Ge on Si's site next to a vacancy of O in alpha-quartz SiO2 in P3221 (charge -1, spin 1/2, about C1 symmetry, nucleus: O with 1 Si at 1.58 Å and 1 Ge at 1.84 Å, 1.84 Å from the atom with the most spin) was studied in HSE06 hybrid DFT (remark: a lower, rearranged state exists), where its ¹⁷O hyperfine coupling (Axx + Ayy + Azz)/3 equals -26.8 MHz, its anisotropic ¹⁷O hyperfine coupling constant b (A∥ = a + 2b) equals -3.93 MHz, its ¹⁷O NQCC equals -5.47 MHz, its EFG asymmetry (Vxx − Vyy)/Vzz equals 0.38, its Voronoi spin population of the atom equals 0.024 electrons and its net s-electron spin within the atom's projector augmented-wave sphere equals 0.003 electrons.